{"compound": "monoclinic YMg3Rh", "space_group": "P21/m", "method": "DFT (r2SCAN)", "G [GPa]": 21, "Young's modulus E [GPa]": 56}
{"compound": "BaWO4-II", "method": "r2SCANh", "formation energy from the elements [eV per atom]": -2.82, "expt.": "BaWO4 (I41/a): formation enthalpy -402 kcal/mol (298 K)"}
{"compound": "Na3GeTaSi3O12", "space_group": "Cc", "method": "DFT (r2SCAN)", "theoretical smallest valence-to-conduction band separation at the same k-point [eV]": 4.52}
{"compound": "hexagonal Zr3N", "space_group": "P6322", "system": "spin-orbit: if heavy", "method": "DFT (r2SCAN)", "minimum over directions of the phonon-limited resistivity ρ at 300 K (r2SCAN, with SOC correction if any) [μΩ-cm]": 44.06, "r2SCAN electrical resistivity anisotropy ratio (max/min, including any SOC correction)": 1.48, "phonon contribution to the resistivity at 77 K from Ziman's formula with the r2SCAN functional and any spin-orbit coupling (SOC) correction [μΩ-cm]": 8.47, "r2SCAN phonon-limited temperature coefficient of resistivity α at 300 K with any correction for spin-orbit coupling [% per K]": 0.374, "Drude relaxation time at 300 K (r2SCAN, with any spin-orbit correction) [fs]": 17.6, "unscreened plasma frequency (r2SCAN, spin-orbit corrected where applicable) [eV]": 2.22}